doubly H-occupied O vacancy in amorphous indium gallium zinc oxide (In:Ga:Zn = 3:1:1), 8 sampled sites that can trap electrons, Fermi level at the conduction band minimum / HISS (remark: a learned potential made the glass; not checked against measurements) / fraction of sites where charge state +2 has the lowest formation energy: 100 %
doubly H-occupied O vacancy in amorphous indium gallium zinc oxide (In:Ga:Zn = 4:1:1), 7 sampled sites that can trap electrons, Fermi level at the conduction band minimum / HISS (remark: a learned potential made the glass; not checked against measurements) / fraction of sites where charge state +2 has the lowest formation energy: 100 %
O vacancy holding two H in amorphous InGaZnO4 (cooled at 3 K/ps), 8 sampled sites that can trap electrons, Fermi level at the conduction band minimum / DD-PBE0 (remark: a learned potential made the glass; not checked against measurements) / fraction of sites where charge state +2 has the lowest formation energy: 88 % / fraction of sites where charge state 0 has the lowest formation energy: 12 %
doubly H-occupied O vacancy in amorphous indium gallium zinc oxide (In:Ga:Zn = 5:1:6), 7 sampled sites that can trap electrons, Fermi level at the conduction band minimum / HISS (remark: a learned potential made the glass; not checked against measurements) / fraction of sites where charge state +2 has the lowest formation energy: 100 %
an O vacancy in amorphous In-Zn oxide (In:Zn = 5:1), 21 sampled sites that can trap electrons, Fermi level at the conduction band minimum / DD-PBE0 (remark: a learned potential made the glass; not checked against measurements) / fraction of sites where charge state +2 has the lowest formation energy: 71 % / fraction of sites where charge state 0 has the lowest formation energy: 29 %
V_O filled by two H in amorphous In-Zn-O, In:Zn = 2:1, 8 sampled sites that can trap electrons, Fermi level at the conduction band minimum / DD-PBE0 (remark: a learned potential made the glass; not checked against measurements) / fraction of sites where charge state +2 has the lowest formation energy: 100 %